{"compound": "adsorbate-free Ru(0001) against model SiOCH (methylated a-SiO2, 2.8 Si-bound CH3 and 1.4 OH per square nanometre)", "system": "initial uptake of tricarbonyl(2,3-dimethylbutadiene)ruthenium after the inhibitor acetylacetone (enol) (100 Pa; a layer with a one-molecule gap in each cell wherever it stays), precursor pressure at the surface 10 Pa", "method": "transition-state theory on optB88-vdW//r2SCAN+rVV10 (no better than guessing on published processes)", "remark": "r2SCAN+rVV10 missed its lab check on sticking probabilities; first steps on ideal surfaces, not a film's selectivity; one patch of a glass that a learned potential made; the limits are for a further step that takes 1 s or no time; the slab may have a lower form; this approach missed its lab check on selectivity; uptake on Ru(0001) may be too high; uptake on SiOCH may be too low", "lower limit of log10 r_uptake(Ru(0001)) − log10 r_uptake(SiOCH) at 250 °C": 9.7, "lower limit of log10 r_uptake(Ru(0001)) − log10 r_uptake(SiOCH) at 350 °C": 9.2, "upper bound for the uptake rate on Ru(0001) relative to that on SiOCH, as log10, at 250 °C": 11.5, "upper bound for the uptake rate on Ru(0001) relative to that on SiOCH, as log10, at 350 °C": 11.7}